At the r²SCAN level, an O atom (bonded to 1 In and 2 Ga; 2.51 Å from the defect) at an O vacancy (charge 0; the missing O was bonded to 3 In and 1 Ga; nearest metals In at 1.9 Å, In at 2.0 Å, In at 2.5 Å, Ga at 2.5 Å and Ga at 2.9 Å) in a-InGaZnO4 (remark: not checked against measurements; a learned potential made the glass; with the core hole its sign may differ) shows an O 1s binding energy shift without final-state effects, relative to the O average in the defect-free film of 0.43 eV and a defect-induced initial-state shift in the O 1s binding energy of the same atom of 0.23 eV.